Calculated properties

A H interstitial next to a N interstitial in 4H-SiC (space group P63mc) (polytype 4H, defect charge 0, C position with 4-fold Si coordination at 1.88-1.90 Å) was studied in DFT-r2SCAN (remark: such values missed their lab check), where its initial-state C 1s BE shift vs. pristine bulk (one atom, 0.8 Å from defect center) equals 0.36 eV, its initial-state C 1s core-level shift (CLS) in binding energy vs. pristine bulk, mean over 2 atoms 2.5 Å from the defect centre equals 0.05 eV, its initial-state C 1s core-level shift (CLS) in binding energy vs. pristine bulk, mean over 2 atoms 3.0 Å from the defect centre equals -0.17 eV, its initial-state C 1s BE shift vs. pristine bulk (one atom at 3.1 Å from the defect center, lower-valued of 2 distinct environments there) equals -0.37 eV, its initial-state C 1s core-level binding energy shift relative to the pristine crystal for an atom 3.1 Å from the defect center (higher value of 2 inequivalent site types at that distance) equals 0.20 eV and its initial-state C 1s BE shift vs. pristine bulk (one atom, 3.6 Å from defect center) equals -0.19 eV.